First-principles data

Compound, Theory, Remark, Result
brownmillerite barium indate (100) grown on tetragonal calcium hydride chloride (001), r2SCAN+rVV10, -, work of separation (WoS) 0.661 J m⁻²; smallest cross-interface atomic separation 2.28 angstrom; interface dipole potential -1.37 eV
cubic indium antimonide (110) grown on chalcopyrite zinc tin antimonide (110), r2SCAN+rVV10, -, work of separation (WoS) 1.20 J m⁻²; smallest cross-interface atomic separation 2.60 angstrom; interface dipole potential -0.180 eV
P63/mmc Tb(0001) on P63mc ZnO(10-10), r2SCAN+rVV10, this method failed a lab check: work of separation, work of separation (WoS) 2.89 J m⁻²
cubic beryllium selenide (110) grown on cubic germanium(111), r2SCAN+rVV10, -, work of separation (WoS) 0.720 J m⁻²; smallest cross-interface atomic separation 2.27 angstrom; interface dipole potential -0.142 eV
cubic cobalt disilicide (111) grown on orthorhombic zinc orthostannate (001) [spinel (100)], r2SCAN+rVV10, this method failed a lab check: work of separation, work of separation (WoS) 2.27 J m⁻²
"hexagonal molybdenum monocarbide (10-10) grown on monoclinic cobalt monogermanide (001), lattice match 3", r2SCAN+rVV10, -, work of separation (WoS) 3.73 J m⁻²; smallest cross-interface atomic separation 1.87 angstrom; junction contact potential 1.28 eV
hexagonal magnesium(0001) grown on cubic LaRu2(111), r2SCAN+rVV10, -, work of separation (WoS) 1.50 J m⁻²; smallest cross-interface atomic separation 2.93 angstrom; junction contact potential 1.05 eV
Pm-3m PaIr3(100) on Fm-3m Cu(100), r2SCAN+rVV10, -, work of separation (WoS) 4.00 J m⁻²; smallest cross-interface atomic separation 2.52 angstrom; junction contact potential 0.200 eV
cubic hafnium dodecaboride (110) grown on cubic yttrium dititanate (110), r2SCAN+rVV10, this method failed a lab check: work of separation, work of separation (WoS) 1.89 J m⁻²
cubic LaPb3(100) grown on α-W(100), r2SCAN+rVV10, -, work of separation (WoS) 3.10 J m⁻²; smallest cross-interface atomic separation 2.86 angstrom; junction contact potential -0.215 eV
orthorhombic Y3TaO7(110) grown on cubic ceria(111), r2SCAN+rVV10, -, work of separation (WoS) 2.31 J m⁻²; smallest cross-interface atomic separation 2.18 angstrom; interface dipole potential -0.524 eV
ε-GaSe(0001) grown on hexagonal gallium nitride (0001)A, r2SCAN+rVV10, -, work of separation (WoS) 0.199 J m⁻²; smallest cross-interface atomic separation 1.82 angstrom; interface dipole potential 0.0144 eV
orthorhombic copper antimony disulfide (001) grown on tetragonal Sr3Ti2O7(001), r2SCAN+rVV10, -, work of separation (WoS) 0.586 J m⁻²; smallest cross-interface atomic separation 1.94 angstrom; interface dipole potential 1.53 eV
"P63/mmc Mg(0001) on P-6m2 WN(0001), fit 2", r2SCAN+rVV10, -, work of separation (WoS) 4.09 J m⁻²; smallest cross-interface atomic separation 2.01 angstrom; junction contact potential -3.25 eV
orthorhombic copper cadmium germanium sulfide (110) grown on orthorhombic zinc germanium nitride (100), r2SCAN+rVV10, -, work of separation (WoS) 1.10 J m⁻²; smallest cross-interface atomic separation 1.72 angstrom; interface dipole potential -0.605 eV
triclinic CaGe2O5(010) grown on tetragonal bismuth oxychloride (001), r2SCAN+rVV10, -, work of separation (WoS) 0.487 J m⁻²; smallest cross-interface atomic separation 2.28 angstrom; interface dipole potential -0.648 eV
"P-421c Pd4Se(110) on Fm-3m Au(111), fit 2", r2SCAN+rVV10, -, work of separation (WoS) 2.67 J m⁻²; smallest cross-interface atomic separation 2.62 angstrom; junction contact potential -0.545 eV
C-type dysprosium oxide (110) grown on tetragonal zirconia(100), r2SCAN+rVV10, -, work of separation (WoS) 3.14 J m⁻²; smallest cross-interface atomic separation 2.09 angstrom; interface dipole potential -1.14 eV
rhombohedral calcium carbonate (10-14) grown on monoclinic AsS2(100), r2SCAN+rVV10, -, work of separation (WoS) 0.278 J m⁻²; smallest cross-interface atomic separation 2.85 angstrom; interface dipole potential 0.128 eV
hexagonal BaAgP(10-10) grown on chalcopyrite silver indium telluride (001), r2SCAN+rVV10, -, work of separation (WoS) 1.02 J m⁻²; smallest cross-interface atomic separation 2.51 angstrom; interface dipole potential -1.54 eV
ruthenium aluminide (110) on top of aluminum fluoride (10−10) (rhombohedral trifluoride type), r2SCAN+rVV10, this method failed a lab check: a work of adhesion's change between two substrates, interfacial cleavage energy 0.840 J m⁻²; work of adhesion (capped at twice the metal surface energy) 0.842 J m⁻²; contact angle θ 134 °
tetragonal iron platinum (100) grown on monoclinic InGa3N4(010) [wurtzite (11-20)], r2SCAN+rVV10, this method failed a lab check: work of separation, work of separation (WoS) 2.54 J m⁻²
rhombohedral bismuth(0001) grown on cubic thallium bromide (110), r2SCAN+rVV10, this method failed a lab check: work of separation, work of separation (WoS) 0.335 J m⁻²
silver(001) on top of BaO-terminated barium zirconate (001) (cubic perovskite type), r2SCAN+rVV10, this method failed a lab check: a work of adhesion's change between two substrates, interfacial cleavage energy 0.660 J m⁻²; work of adhesion (capped at twice the metal surface energy) 0.660 J m⁻²; contact angle θ 119 °
monoclinic Cu2SiSe3(010) grown on tetragonal silver gallium sulfide (110), r2SCAN+rVV10, -, work of separation (WoS) 1.18 J m⁻²; smallest cross-interface atomic separation 2.18 angstrom; interface dipole potential 0.378 eV
"hexagonal potassium antimonide (0001) grown on hexagonal molybdenum diselenide (0001), lattice match 2", r2SCAN+rVV10, -, work of separation (WoS) 0.385 J m⁻²; smallest cross-interface atomic separation 3.15 angstrom; interface dipole potential -2.02 eV
"bcc vanadium(110) grown on tetragonal Ba2OTe(001), lattice match 2", r2SCAN+rVV10, this method failed a lab check: work of separation, work of separation (WoS) 0.882 J m⁻²
"trigonal magnesium chloride (0001) grown on monoclinic ditellurium pentoxide (100), lattice match 3", r2SCAN+rVV10, -, work of separation (WoS) 0.142 J m⁻²; smallest cross-interface atomic separation 2.95 angstrom; interface dipole potential -0.0105 eV
P63/mmc Ti(0001) on P-3m1 Nd2O2S(0001), r2SCAN+rVV10, this method failed a lab check: work of separation, work of separation (WoS) 2.36 J m⁻²
orthorhombic scandium(III) telluride (001) grown on cubic gallium arsenide (110), r2SCAN+rVV10, -, work of separation (WoS) 1.02 J m⁻²; smallest cross-interface atomic separation 2.66 angstrom; interface dipole potential -0.136 eV
Cmce Ga(001) on Fm-3m Rh2P(111), r2SCAN+rVV10, -, work of separation (WoS) 2.41 J m⁻²; smallest cross-interface atomic separation 2.48 angstrom; junction contact potential -0.448 eV
monoclinic bismuth diselenide (100) grown on trigonal SrZn2As2(10-11), r2SCAN+rVV10, -, work of separation (WoS) 0.584 J m⁻²; smallest cross-interface atomic separation 2.52 angstrom; interface dipole potential 0.785 eV